Computed values

compound, symmetry, theory, result
Ca2Sn3O8, C2/m, r2SCAN shifted to the HSE06 gap, absorption threshold for vertical transitions at α = 1 μm⁻¹ 4.71 eV; computed optical absorption onset relative to Eg 0.39 eV; absorption threshold for vertical transitions at α = 10 μm⁻¹ 5.47 eV; α_direct at λ = 589 nm 0.00 per μm; theoretical maximum power conversion efficiency of a 0.5 μm thick solar cell from direct absorption 0.0 %
V4O5F7, P1, r2SCAN+U, average volume per atom 12.4 A^3/atom
Y4IrSeS2, P2/m, r²SCAN, dip position in the reflection spectrum 650 nm; dip reflectance 19 %
Cu2Mn3Ti(PO4)6, P1, r2SCAN+U, hole effective density of states (Nv) at room temperature 3.4e+20 cm^-3; VB1–VB2 splitting in the spin channel of the VBM 0.08 eV; splitting between the highest spin-up and highest spin-down valence states 0.63 eV